Simulation summary

Crystal	Method	Remark	Result
one H₂ molecule on defect-free suspended single-layer 1H-MoS₂	rev-vdW-DF2 on r²SCAN+rVV10 geometries	r2SCAN+rVV10 missed its lab check on the few such cases measured; the gas bonds to the opening on its way, and may stay there; the molecule splits and forms again on the way; partly strain, at r2SCAN+rVV10's lattice constant	permeation transition-state energy relative to the gas phase 4.36 eV
one Ar atom on free-standing graphene with a trivacancy	RPBE-D3(0) on r²SCAN+rVV10 geometries	r2SCAN+rVV10 missed its lab check on the few such cases measured; partly strain, at r2SCAN+rVV10's lattice constant	permeation transition-state energy relative to the gas phase 5.39 eV
single NO molecule on freestanding graphene with a pore formed by removing one six-carbon ring and capping each of the 6 edge atoms with one H	RPBE-D3(0) on r²SCAN+rVV10 geometries	r2SCAN+rVV10 missed its lab check on the few such cases measured; partly strain, at r2SCAN+rVV10's lattice constant	permeation transition-state energy relative to the gas phase 1.19 eV
one Ne atom on free-standing monolayer 1H-MoS2 with a vacancy of one Mo and all its six S neighbours	HSE06-D3(BJ) on r²SCAN+rVV10 geometries	r2SCAN+rVV10 missed its lab check on the few such cases measured; the empty opening is metastable; partly strain, at r2SCAN+rVV10's lattice constant	permeation transition-state energy relative to the gas phase 0.37 eV; energy difference between the permeation transition state and the physisorbed state 0.42 eV